Y6AuSe2S3 (C2/m) by DFT (r2SCAN) → (ρλ)_max (worst transport axis) 44.6 ×10⁻¹⁶ Ω m²
Co7 Ge3 (C2/m) by DFT (r2SCAN) → (ρλ)_max (worst transport axis) 14.7 ×10⁻¹⁶ Ω m², transport spin polarization 82 %